Calculated properties

LaAuS2 in P21/m / r²SCAN / average electron effective mass 0.55 m0
PbAgP in #160 / PBEsol (remark: doubtful: the gap is so narrow that the bands may be inverted) / average electron effective mass 0.06 m0
AlAg2BSe4 in #82 / LDA / average electron effective mass 0.12 m0
Cd2Hg3S3Se2 in Imm2 / HSE12s / average electron effective mass 0.08 m0
H4SnNI3 in #146 / GAM / average electron effective mass 0.94 m0
Al2GaScN4 in #111 / r2SCAN+rVV10 / average electron effective mass 0.32 m0
Zn2Cd2TeS3 in #8 / PBEsol / average electron effective mass 0.10 m0
Al2In3P2As3 in #160 / r²SCAN / average electron effective mass 0.09 m0
Ga2ZnSe3S in #8 / HISS+SOC / average electron effective mass 0.18 m0
Bi4S3OCl4 in P3m1 / BEEF-vdW (remark: doubtful) / average electron effective mass 0.78 m0
Sc2InYN4 in C2/m / PBEsol / average electron effective mass 0.42 m0
Ca2CuInS4 in I-42m / PBEsol / average electron effective mass 0.23 m0